Simulation summary

At the r²SCAN level, CaN4ZnZr2 (Cmcm) shows a ratio of bulk modulus to shear modulus of 1.60, a speed of longitudinal sound waves of 7.34 km s⁻¹, a shear sound velocity of 4.28 km s⁻¹, a Debye sound velocity v_D of 4.75 km s⁻¹, a Debye temperature (Θ_D) of 605 K and a minimum lattice contribution to the thermal conductivity of 1.6 W/m-K.
At the r2SCAN+rVV10 level, laitakarite (Bi4SSe2) (remark: metallic, and in good metals electrons carry most of the heat) shows a ratio of bulk modulus to shear modulus of 1.97, a speed of longitudinal sound waves of 2.79 km s⁻¹, a shear sound velocity of 1.53 km s⁻¹, a Debye sound velocity v_D of 1.71 km s⁻¹, a Debye temperature (Θ_D) of 164 K and a minimum lattice contribution to the thermal conductivity of 0.34 W/m-K.
At the r²SCAN level, BaCaO4 (P-1) shows a ratio of bulk modulus to shear modulus of 2.21, a speed of longitudinal sound waves of 5.44 km s⁻¹, a shear sound velocity of 2.89 km s⁻¹, a Debye sound velocity v_D of 3.23 km s⁻¹, a Debye temperature (Θ_D) of 389 K and a minimum lattice contribution to the thermal conductivity of 1.0 W/m-K.
According to r²SCAN, Rh5W (Cmmm) (remark: metallic, and in good metals electrons carry most of the heat) has a ratio of bulk modulus to shear modulus of 1.80, a speed of longitudinal sound waves of 6.05 km s⁻¹, a shear sound velocity of 3.41 km s⁻¹, a Debye sound velocity v_D of 3.80 km s⁻¹, a Debye temperature (Θ_D) of 469 K and a minimum lattice contribution to the thermal conductivity of 1.2 W/m-K.
At the r²SCAN level, Ca4Rh3 (C2/c) (remark: metallic, and in good metals electrons carry most of the heat) shows a ratio of bulk modulus to shear modulus of 2.15, a speed of longitudinal sound waves of 4.05 km s⁻¹, a shear sound velocity of 2.17 km s⁻¹, a Debye sound velocity v_D of 2.42 km s⁻¹, a Debye temperature (Θ_D) of 249 K and a minimum lattice contribution to the thermal conductivity of 0.55 W/m-K.
According to r²SCAN, BBaGaO4 (Pccn) has a ratio of bulk modulus to shear modulus of 3.19, a speed of longitudinal sound waves of 4.75 km s⁻¹, a shear sound velocity of 2.23 km s⁻¹, a Debye sound velocity v_D of 2.51 km s⁻¹, a Debye temperature (Θ_D) of 299 K and a minimum lattice contribution to the thermal conductivity of 0.82 W/m-K.
At the r2SCAN+rVV10 level, In4SnSe7 (Pc) shows a ratio of bulk modulus to shear modulus of 2.21, a speed of longitudinal sound waves of 2.78 km s⁻¹, a shear sound velocity of 1.48 km s⁻¹, a Debye sound velocity v_D of 1.65 km s⁻¹, a Debye temperature (Θ_D) of 156 K and a minimum lattice contribution to the thermal conductivity of 0.32 W/m-K.
According to r2SCAN+rVV10, Ba3Pd2Bi4 (C2/m) (remark: metallic, and in good metals electrons carry most of the heat) has a ratio of bulk modulus to shear modulus of 2.33, a speed of longitudinal sound waves of 2.91 km s⁻¹, a shear sound velocity of 1.52 km s⁻¹, a Debye sound velocity v_D of 1.70 km s⁻¹, a Debye temperature (Θ_D) of 157 K and a minimum lattice contribution to the thermal conductivity of 0.32 W/m-K.
At the r²SCAN level, CoIr2Nb (Amm2) (remark: metallic, and in good metals electrons carry most of the heat) shows a ratio of bulk modulus to shear modulus of 1.87, a speed of longitudinal sound waves of 5.52 km s⁻¹, a shear sound velocity of 3.09 km s⁻¹, a Debye sound velocity v_D of 3.44 km s⁻¹, a Debye temperature (Θ_D) of 423 K and a minimum lattice contribution to the thermal conductivity of 1.1 W/m-K.
According to r2SCAN+rVV10, F10HPPb2 (P-1) has a ratio of bulk modulus to shear modulus of 2.27, a speed of longitudinal sound waves of 3.43 km s⁻¹, a shear sound velocity of 1.81 km s⁻¹, a Debye sound velocity v_D of 2.02 km s⁻¹, a Debye temperature (Θ_D) of 258 K and a minimum lattice contribution to the thermal conductivity of 0.72 W/m-K.
At the r²SCAN level, HoMn2Si2 (I4/mmm) (remark: metallic, and in good metals electrons carry most of the heat) shows a ratio of bulk modulus to shear modulus of 1.46, a speed of longitudinal sound waves of 5.98 km s⁻¹, a shear sound velocity of 3.57 km s⁻¹, a Debye sound velocity v_D of 3.96 km s⁻¹, a Debye temperature (Θ_D) of 471 K and a minimum lattice contribution to the thermal conductivity of 1.2 W/m-K.
At the r2SCAN+U level, Sr4LaMn5O15 (C2/m) shows a ratio of bulk modulus to shear modulus of 1.50, a speed of longitudinal sound waves of 7.61 km s⁻¹, a shear sound velocity of 4.52 km s⁻¹, a Debye sound velocity v_D of 5.00 km s⁻¹, a Debye temperature (Θ_D) of 666 K and a minimum lattice contribution to the thermal conductivity of 1.9 W/m-K.
According to r²SCAN, CeCs2O3 (Cmc21) has a ratio of bulk modulus to shear modulus of 2.67, a speed of longitudinal sound waves of 3.26 km s⁻¹, a shear sound velocity of 1.63 km s⁻¹, a Debye sound velocity v_D of 1.83 km s⁻¹, a Debye temperature (Θ_D) of 189 K and a minimum lattice contribution to the thermal conductivity of 0.44 W/m-K.
At the r2SCAN+rVV10 level, BaSb2Sc2 (I4/mmm) (remark: metallic, and in good metals electrons carry most of the heat) shows a ratio of bulk modulus to shear modulus of 1.97, a speed of longitudinal sound waves of 3.68 km s⁻¹, a shear sound velocity of 2.02 km s⁻¹, a Debye sound velocity v_D of 2.26 km s⁻¹, a Debye temperature (Θ_D) of 214 K and a minimum lattice contribution to the thermal conductivity of 0.44 W/m-K.
At the r²SCAN level, InMgZr (Amm2) (remark: metallic, and in good metals electrons carry most of the heat) shows a ratio of bulk modulus to shear modulus of 1.50, a speed of longitudinal sound waves of 5.02 km s⁻¹, a shear sound velocity of 2.98 km s⁻¹, a Debye sound velocity v_D of 3.30 km s⁻¹, a Debye temperature (Θ_D) of 352 K and a minimum lattice contribution to the thermal conductivity of 0.78 W/m-K.
According to r²SCAN, La4O4Se2S (Amm2) has a ratio of bulk modulus to shear modulus of 2.29, a speed of longitudinal sound waves of 4.71 km s⁻¹, a shear sound velocity of 2.47 km s⁻¹, a Debye sound velocity v_D of 2.77 km s⁻¹, a Debye temperature (Θ_D) of 300 K and a minimum lattice contribution to the thermal conductivity of 0.71 W/m-K.
At the r²SCAN level, ScMg2SnC (P4/mmm) (remark: metallic, and in good metals electrons carry most of the heat) shows a ratio of bulk modulus to shear modulus of 1.47, a speed of longitudinal sound waves of 6.22 km s⁻¹, a shear sound velocity of 3.72 km s⁻¹, a Debye sound velocity v_D of 4.12 km s⁻¹, a Debye temperature (Θ_D) of 470 K and a minimum lattice contribution to the thermal conductivity of 1.1 W/m-K.
According to r2SCAN+rVV10, La2SnTe (C2/c) (remark: metallic, and in good metals electrons carry most of the heat) has a ratio of bulk modulus to shear modulus of 1.81, a speed of longitudinal sound waves of 3.81 km s⁻¹, a shear sound velocity of 2.15 km s⁻¹, a Debye sound velocity v_D of 2.39 km s⁻¹, a Debye temperature (Θ_D) of 218 K and a minimum lattice contribution to the thermal conductivity of 0.42 W/m-K.
According to r²SCAN, Ag3Au2Zn2 (Immm) (remark: metallic, and in good metals electrons carry most of the heat) has a ratio of bulk modulus to shear modulus of 4.22, a speed of longitudinal sound waves of 3.49 km s⁻¹, a shear sound velocity of 1.48 km s⁻¹, a Debye sound velocity v_D of 1.67 km s⁻¹, a Debye temperature (Θ_D) of 195 K and a minimum lattice contribution to the thermal conductivity of 0.55 W/m-K.
According to r²SCAN, HfO6Sr2Zr (Fm-3m) has a ratio of bulk modulus to shear modulus of 1.67, a speed of longitudinal sound waves of 6.94 km s⁻¹, a shear sound velocity of 4.00 km s⁻¹, a Debye sound velocity v_D of 4.44 km s⁻¹, a Debye temperature (Θ_D) of 547 K and a minimum lattice contribution to the thermal conductivity of 1.4 W/m-K.
According to r²SCAN, Cu2Na2O11Si4 (P-1) has a ratio of bulk modulus to shear modulus of 1.84, a speed of longitudinal sound waves of 6.10 km s⁻¹, a shear sound velocity of 3.42 km s⁻¹, a Debye sound velocity v_D of 3.81 km s⁻¹, a Debye temperature (Θ_D) of 472 K and a minimum lattice contribution to the thermal conductivity of 1.3 W/m-K.
At the r²SCAN level, Y2RuPt3Ga4 (P-4m2) (remark: metallic, and in good metals electrons carry most of the heat) shows a ratio of bulk modulus to shear modulus of 4.32, a speed of longitudinal sound waves of 4.21 km s⁻¹, a shear sound velocity of 1.77 km s⁻¹, a Debye sound velocity v_D of 2.00 km s⁻¹, a Debye temperature (Θ_D) of 226 K and a minimum lattice contribution to the thermal conductivity of 0.62 W/m-K.
According to r²SCAN, cubic Laves phase CeOs2 (remark: metallic, and in good metals electrons carry most of the heat) has a ratio of bulk modulus to shear modulus of 9.14, a speed of longitudinal sound waves of 4.00 km s⁻¹, a shear sound velocity of 1.24 km s⁻¹, a Debye sound velocity v_D of 1.41 km s⁻¹, a Debye temperature (Θ_D) of 159 K and a minimum lattice contribution to the thermal conductivity of 0.52 W/m-K.
According to r²SCAN, CuMnIrS4 (Imma) (remark: metallic, and in good metals electrons carry most of the heat) has a ratio of bulk modulus to shear modulus of 2.27, a speed of longitudinal sound waves of 5.16 km s⁻¹, a shear sound velocity of 2.72 km s⁻¹, a Debye sound velocity v_D of 3.04 km s⁻¹, a Debye temperature (Θ_D) of 352 K and a minimum lattice contribution to the thermal conductivity of 0.89 W/m-K.